First-principles data

At the PBE+D3(BJ) level, As substituting for Se in PtSeTe in P3m1 (1 in 9) shows a unit-cell parameter a of 3.919 Å, a c lattice constant of 4.889 Å, a ⟨d⟩ from the doped site to its 3 NNs of 2.571 Å and a relative change in volume per atom of -0.612 %.
At the PBE level, Au3Y3Se4S2 in R3 shows a mean atomic volume of 26.7 Å³/atom.
At the PBEsol level, V_Sn^× (site 2 of 2) in MgCdSn2O6 in R3 (40-atom cell) shows a total spin magnetic moment of the cell of 4.001 μ_B and a maximum site-projected spin moment of 0.478 μ_B.
At the MACE-MPA-0 (machine-learned potential) level, Al5P4As in I-4 shows a mean atomic volume of 21.2 Å³/atom.
According to LDA, SnZnSe2 in R3m (remark: without LO-TO splitting) has an ω_max(Γ) of 251 cm-1.
At the HSE06@PBE level, the ordered In0.5Al0.5Sb (11-20) surface in R3m (11.2 Å film) shows a computed energy band gap of 1.04 eV.
At the WC level, Mn substituting for Ga (site 2 of 2) in YGa2N3 in P3m1 (1 in 8) (remark: doubtful: it includes the strain energy of another functional's geometry) shows a substitutional energy of 1.16 eV.
At the WC level, ordered Mg2Si0.75Ge0.25 in Pm-3m shows a bulk modulus of 58 GPa.
According to AM05, C_N^× in TaTiCN in P4/mmm (32-atom cell) has an average DOS within approximately ±0.4 eV of the Fermi level of 0.336 states/eV per atom.
According to r2SCAN, the CoNiSi4 (100) surface in C2/m (6.2 Å film) (remark: doubtful: it includes the strain energy of another functional's geometry) has a surface energy of 1.45 J m⁻².
According to SevenNet-l3i5 (machine-learned potential), Sn substituting for Ga in GaAl7 in Cmmm (1 in 4) has a substitutional energy of 0.37 eV.
At the PBE level, Ga_Zn in Mg2ZnO3 in Immm (1 in 5) shows a substitutional energy of 1.31 eV.